Simulation summary

Q: What does PBE give for the (110) surface of B2 MgAu (space group Pm-3m) (14.0 Å film)?
A: The surface energy is 0.81 J/m².

Q: What does PET-OMat-S (machine-learned potential) give for a neutral missing cobalt atom in tantalum cobalt nitride (Ta4Co2N) (space group Fd-3m) (relative to the pure elements, supercell of 28 atoms)?
A: The formation energy is 1.40 eV.

Q: What does r2SCAN give for spinel Cr2FeO4?
A: The largest spin moment on one atom is 3.568 μB.

Task: estimate the PBE result for sulfur replacing nitrogen (site 1 of 6) in scandium titanium nitride (ScTiN2) (space group P3m1) (16.7% S doping).
Answer: density of states within about 0.4 eV of the Fermi level 0.320 states/eV per atom

Q: What does PBE+D3(BJ) give for arsenic replacing selenium in a sheet of GeSe (at an equibiaxial in-plane strain of -1%, 1 of every 16 replaced) (remark: doubtful)?
A: The ionization energy is 4.84 eV.

Q: What does PBE+D3 give for neutral interstitial oxygen in Be3CS (space group P3m1) (biaxial ε_∥ = -1.2%, (0001) plane in the ordered lattice's basis, cell size 35 atoms)?
A: The theoretical widest gap near the Fermi level is 1.851 eV and the theoretical gap between filled and empty levels is 1.851 eV.

Task: estimate the PBE0@PBE result for a nanosheet of strontium lead tin oxide (SrPb2Sn3O6) (remark: doubtful).
Answer: electron affinity 0.87 eV

Q: What does r2SCAN give for Bi substituting for Si (site 1 of 2) in GeSi3O8 (space group Immm) (1 in 9) (remark: doubtful)?
A: The net spin moment of the cell is 0.333 μB and the largest spin moment on one atom is 0.078 μB.

Q: What does SCAN give for Al8Cu3PtNiCo3 (space group Pmm2) (remark: doubtful: it includes the strain energy of another functional's geometry)?
A: The energy of mixing from Co3Pt2Cu3Al8 and Co3Ni2Cu3Al8 in the Pmm2 structure is -2.805 meV/atom.

Q: What does PBEsol give for HgCdSeTe (11-20) (space group P3m1) (4.4 Å slab) (remark: doubtful: it includes the strain energy of another functional's geometry)?
A: The surface energy is 0.26 J/m².

Task: estimate the PBEsol result for α-cristobalite SiO2 (001) (space group P4_32_12) (7.0 Å slab).
Answer: ionization energy 8.07 eV
In experiments on SiO2 (amorphous), the ionisation energy is 9.4 eV.

Task: estimate the PBEsol result for a nanosheet of Si4H (F substitution at the outermost H sites).
Answer: electron affinity 5.76 eV

Task: estimate the r2SCAN result for carbon replacing nitrogen in hexagonal antiperovskite Ba3NaN (1-in-6 replacement).
Answer: lattice constant a 8.527 Å, lattice constant c 6.994 Å, mean distance from the doped site to its 6 nearest neighbours 2.775 Å and change in volume per atom 0.966 %

Q: What does PET-OMAD-S+D3(BJ) (machine-learned potential) give for Sn2GeSe6 (space group R-3)?
A: The bulk modulus is 50 GPa.

Q: What does r2SCAN give for neutral interstitial fluorine in magnesium zinc oxide (MgZnO2) (space group R-3m) (calculated in a cell of 28 atoms)?
A: The largest shift of a host atom is 1.514 Å.

Q: What does PET-OMat-S+D3(BJ) (machine-learned potential) give for Sn2S3Se (space group Pmn21)?
A: The formation energy is -0.50 eV per atom.